DFT results

* intermetallic VMo$_{4}$ (R-3m): r2SCAN mean net atomic charge of V from Bader analysis 0.75 e, mean net atomic charge of Mo from Bader analysis -0.19 e
* TlMnScF6 (P312): r2SCAN+U Weiss temperature θ$_{W}$ 0.34 K